r2SCAN+rVV10 predicts that Cs3P2Br9 (R3m) has an atomic volume of 33 Å³ per atom.
DFT-r2SCAN gives SrTa2Nb2O6 (P4/mmm) an atomic volume of 13 Å³ per atom.
DFT-r2SCAN predicts that Ba2NiRuO6 (Fm-3m) has an atomic volume of 13 Å³ per atom.
r2SCAN+U gives Cu4CrBr7 (F-43m) an atomic volume of 27 Å³ per atom.